Computed values

Within DD-RSH-CAM, zirconium at the yttrium position in YAl3N4 (Cm) (atomically ordered alloy) (remark: a lower state may be missing; a further charge may be stable; this method missed its lab check) is found to have a max. stable charge state q of 1 e and a minimum stable charge state of 0.00 e. Ag adsorbed on free-standing single-layer 2H-WS2 was studied in HSE06 hybrid DFT, where its upper limit of the stable charge-state range equals 1 e and its lowest stable charge state equals 0.00 e. Within DD-RSH-CAM, antimony at the aluminum position in zinc-blende AlP is found to have a max. stable charge state q of 2 e and a minimum stable charge state of 0.00 e. Within HSE06 hybrid DFT, a sodium interstitial defect in zinc-blende InSb (remark: a lower state may be missing; this method missed its lab check) is found to have a max. stable charge state q of 1 e and a minimum stable charge state of 0.00 e.